BLYP gives tilasite (CaMgAsO$_4$F) (12 GPa) a calculated band gap of 4.97 eV. DFT-HSE06 gives MgScIrSi (F$\bar{4}$3m) a calculated band gap of 1.27 eV. DFT-r2SCAN gives ZrGeO4 (I41/a) a calculated band gap of 4.56 eV. DFT-HSE06 predicts that PbHgS$_2$ (P$\bar{3}$m1) has a calculated band gap of 0.40 eV.